Computed values

crystal, system, functional, remark, Bader charge of W (ground state) [e], "Bader charge of W (with the core hole, counting its charge) [e]"
clean W(110) surface, "surface W atom (bonded to 10 W, and to F of the adsorbate; level with the adsorbate-free surface's top heavy atom; one of 3 alike) beside intact adsorbed hexafluorobutadiene, coverage 0.88 per nm²", r²SCAN on r²SCAN+rVV10 geometries, "at best metastable, as a reacted form is lower", 0.23, -0.33